DFT results

| Crystal | Space group | Case | Functional | Remark | Result |
|---|---|---|---|---|---|
| rock-salt SrO | - | vacancy on the O sublattice (V(O)) | DD-RSH-CAM | further charges may be stable | (+2/+1) level relative to the valence band maximum 3.14 eV; (+2/+1) level's depth below the conduction band minimum 3.25 eV; (+1/0) level relative to the valence band maximum 4.85 eV; (+1/0) level's depth below the conduction band minimum 1.54 eV |
| orthorhombic MgB12C2 | - | - | r²SCAN with HSE06 band edges | - | p-type doping limit above the VBM -0.04 eV; n-type pinning energy below the conduction band minimum 0.59 eV |
| monoclinic ZrO2 | - | Sc-Sc pair (Sc(Zr)–Sc(Zr)) | HSE06 hybrid DFT | - | (0/−2) level relative to the valence band maximum 1.27 eV; (0/−2) level's depth below the conduction band minimum 3.94 eV |
| cubic YB6 | Pm-3m, no. 221 | Fe as a dilute alloying solute | r2SCAN meta-GGA | it replaces Y | ΔH_sol at saturation 1.73 eV; solute-induced volume change 3.6 Å³ per solute atom; magnetic moment of the solute atom 2.8 μ_B |
| AgScSe2 | P-3m1 | Sr on Ag's site, in the growth that favours it most | r²SCAN with HSE06 band edges | - | formation energy with the Fermi level at midgap 1.15 eV |
| Ge(SeO3)2 | Pa-3 | S on O's site | r²SCAN with HSE06 band edges | further charges may be stable | (−1/−2) level relative to the valence band maximum 4.84 eV; (−1/−2) level's depth below the conduction band minimum 0.25 eV |
| monoclinic SrBi2O4 | C2/m, no. 12 | F replacing O (F(O)), lattice site 4i, frac. coords [0.33, 0, 0.58] | r²SCAN+rVV10 with HSE06 band edges | - | (+1/−1) level relative to the valence band maximum 3.14 eV; (+1/−1) level's depth below the conduction band minimum 0.59 eV |
| CuZn2(AsO4)2 | P-1 | (011) surface, ending in Zn over O | r2SCAN meta-GGA | - | surface relaxation Δz of the outer Zn atoms (relative to the slab center, outward positive) -0.67 Å |
| orthorhombic BaSr3O4 | Cmmm, no. 65 | vacancy on the O sublattice (V(O)), 4h position, fractional coordinates 0.26, 0, 0.5 | HSE06 hybrid DFT | further charges may be stable | (+2/+1) level relative to the valence band maximum 2.37 eV; (+2/+1) level's depth below the conduction band minimum 1.79 eV; (+1/0) level relative to the valence band maximum 3.87 eV; (+1/0) level's depth below the conduction band minimum 0.30 eV |
| orthorhombic ScZrCo2Al (101) surface | Imm2, no. 44 | Al-terminated, with Zr beneath and, on the other side, Sc-terminated, with 2 Co beneath | r2SCAN meta-GGA | - | avg. surface energy γs 2.06 J m-2; mean tensile surface stress averaged over in-plane directions 2.0 N/m |
| In2SbAs | P-4m2 | dilute Pt solute | r²SCAN+rVV10 | it replaces Sb; with a chemical potential of -0.4 eV for the replaced atom | impurity solution energy relative to its pure element 0.74 eV |
| monoclinic Ba2Hf3O8 | C2/m, no. 12 | vacancy on the Hf sublattice (V(Hf)), 4h position, fractional coordinates 0, 0.26, 0.5 | r²SCAN with HSE06 band edges | further charges may be stable | N_unpaired (q = -4) 0.00 |
| In0.5Dy1.5O3 | Ia-3 | random alloy | HSE06 hybrid DFT | 4f levels left out | calculated band-gap energy 4.5 eV |
| trigonal Mg2TeS | P3m1, no. 156 | vacancy on the Te sublattice (V(Te)) | HSE06 hybrid DFT | further charges may be stable | (+2/+1) level relative to the valence band maximum 0.89 eV; (+2/+1) level's depth below the conduction band minimum 1.51 eV; (+1/0) level relative to the valence band maximum 0.94 eV; (+1/0) level's depth below the conduction band minimum 1.46 eV |
| Zr3Sn2Se8 | C2/m | N on Se's site, site 4i at 0.11 0 0.4, in the growth that favours it most | r²SCAN+rVV10 with HSE06 band edges | - | formation energy with the Fermi level at midgap 0.81 eV |
| rhombohedral ZnSnSbAs (10-11) surface | R3m, no. 160 | terminated by half a layer of Zn, with Sb beneath and, on the other side, terminated by half a layer of Zn, with As beneath | r²SCAN+rVV10 | - | avg. surface energy γs 0.78 J m-2; mean tensile surface stress averaged over in-plane directions 0.9 N/m |
| hexagonal W2N3 | P6_3/mmc, no. 194 | - | r²SCAN+rVV10 | - | monolayer thickness t (top to bottom atomic plane) 5.14 Å; layer strain upon isolation from the bulk 0.0 %; centre-to-centre layer separation in the crystal 7.70 Å; d_min (interlayer, atom to atom) 3.06 Å |
| orthorhombic Mo9Se11 (001) surface | Cmcm, no. 63 | terminated by 3 Se, with 3 Mo beneath | r2SCAN meta-GGA | - | surface relaxation Δz of the outer Se atoms (relative to the slab center, outward positive) 0.02 Å |
| rhombohedral SrCaTeSe | R3m, no. 160 | interstitial H atom (H(i)), growth conditions giving the lowest defect formation energy | r²SCAN+rVV10 with HSE06 band edges | - | formation energy at the VBM for charge state +1 0.93 eV; formation energy at the VBM for charge state -1 2.97 eV |
| hexagonal BN | - | H-H pair (H(i)–H(i)) | HSE06 hybrid DFT | H_i–H_i(+2) is lower with its parts further apart | total magnetic moment in charge state +2 0 μ_B |
| tetragonal CaZr(AsO4)2 (332) surface | I-4m2, no. 119 | O-terminated, with O and 2 O beneath | r2SCAN meta-GGA | - | surface relaxation Δz of the outer O atoms (relative to the slab center, outward positive) 0.24 Å |
| monoclinic HfO2 | P21/c | Sc on Hf's site next to interstitial F | PBE0 | the host may rearrange around Sc_Hf–F_i(-1); Sc_Hf–F_i can rearrange into a lower defect; the host may rearrange around F_i(0); F_i can rearrange into a lower defect | binding energy (Sc(Hf)[−1] + F(i)[0] -> (Sc(Hf)-F(i))[−1], positive = bound) 0.22 eV |
| cubic Ba2Ru3O9 (110) surface | I23, no. 197 | O-terminated, with O and BaRuO4 beneath | r2SCAN meta-GGA | - | E_vac − EF 5.0 eV |
| monoclinic Li3Sb2(PO4)3 | P2_1/c, no. 14 | - | r2SCAN meta-GGA | - | formation energy per atom -2.2 eV/atom |